Calculated properties

We ran DFT-LDA on the (10-10) surface of Pt2NiAl4 in R-3m (6.0 Å film) and found that its WF is 4.5 eV.